Computed values

Calculations on the (110) surface of K4PtNiH4 (space group P4/mmm) (11.4 Å film) with PBEsol yield an ionization energy of 2.4 eV.
Calculations on a (001)-oriented film of strontium monotelluride (about 13 Å thick, with Ba for the outermost Sr) with HSE06@PBE yield an ionization energy of 4.5 eV.
Calculations on the (100) surface of InAlP2 (space group P-4m2) (6.0 Å film) with HSE06@PBE yield an ionization energy of 5.8 eV.
With PBE, we obtain for a neutral Te-on-Se antisite (next to 3 Bi and 3 Sb) in a sheet of Bi<sub>2</sub>Sb<sub>2</sub>Se<sub>3</sub>Te<sub>3</sub> (20-atom cell) (remark: doubtful) an ionization energy of 5.7 eV.
Calculations on the (11-20) face of ilmenite-type zinc metagermanate (space group R-3, no. 148) (5.0 Å film) with r²SCAN yield an ionization energy of 7.3 eV.
Calculations on the (010) surface of InAl2As3 (space group Imm2) (18.7 Å film) with PBE yield an ionization energy of 5.1 eV.
With LDA, we obtain for the (100) face of Na<sub>4</sub>ZrCO<sub>6</sub> (space group C2, no. 5) (14.0 Å film) an ionization energy of 4.8 eV.
Calculations on the (11-20) face of In<sub>2</sub>GaAl<sub>2</sub>As<sub>5</sub> (space group R3m, no. 160) (6.2 Å film) with PBEsol yield an ionization energy of 5.1 eV.
With PBE, we obtain for the (110) face of chalcopyrite silver indium disulfide (6.3 Å film) an ionization energy of 5.9 eV.
With LDA, we obtain for an isolated sheet of SnGeSb<sub>4</sub>Se<sub>8</sub> (space group C2/m, no. 12) (1 layer) an ionization energy of 5.6 eV.
Calculations on an isolated sheet of GST-124 (space group R3m, no. 160) (1 layer) with r²SCAN+rVV10 (remark: doubtful) yield an ionization energy of 4.7 eV.
With PBE+D3(BJ), we obtain for an isolated sheet of BiSbSeTe<sub>2</sub> (space group P2<sub>1</sub>/m, no. 11) (1 layer) an ionization energy of 5.1 eV.